Computed values

As measured, ZnSnAs2 (I-42d) has a formation enthalpy of -58.6 kJ/mol. According to r²SCAN+SOC, ZnSnAs2 (space group R3m) has an E_form of -0.22 eV/atom.
At the HSE06 level, NbCo3Al2 (space group P4/mmm, tetragonal) (external pressure of 10 GPa) shows a N(E) within ~0.2 eV of EF of 0.300 states/eV per atom.
At the HSEsol level, MAX-phase Sc2GaC shows a calculated bandgap of 0.00 eV.
At the HSE06 level, LiSrP (space group P-6m2, hexagonal) (+2.4% equibiaxial strain in (11-20)) shows an atomic volume of 23.2 Å^3/atom.